gaseous RuCl2(CO), name: carbonyldichlororuthenium / G0W0@ωB97X-D3(BJ)//ωB97X-D3(BJ) (remark: not checked against measurements) / binding energy of occupied level 7, counted from the highest, with levels of like energy grouped 11.8 eV / binding energy of occupied level 8, counted from the highest, with levels of like energy grouped 11.8 eV / binding energy of occupied level 9, counted from the highest, with levels of like energy grouped 12.0 eV / binding energy of occupied level 10, counted from the highest, with levels of like energy grouped 12.0 eV / binding energy of occupied level 11, counted from the highest, with levels of like energy grouped 12.9 eV / binding energy of occupied level 12, counted from the highest, with levels of like energy grouped 13.4 eV
gaseous SiMe2(nBu), name: butyldimethylsilicon / G0W0@ωB97X-D3(BJ)//ωB97X-D3(BJ) (remark: not checked against measurements) / binding energy of occupied level 7, counted from the highest, with levels of like energy grouped 13.0 eV / binding energy of occupied level 8, counted from the highest, with levels of like energy grouped 13.7 eV / binding energy of occupied level 9, counted from the highest, with levels of like energy grouped 14.0 eV / binding energy of occupied level 10, counted from the highest, with levels of like energy grouped 14.3 eV / binding energy of occupied level 11, counted from the highest, with levels of like energy grouped 14.8 eV / binding energy of occupied level 12, counted from the highest, with levels of like energy grouped 15.0 eV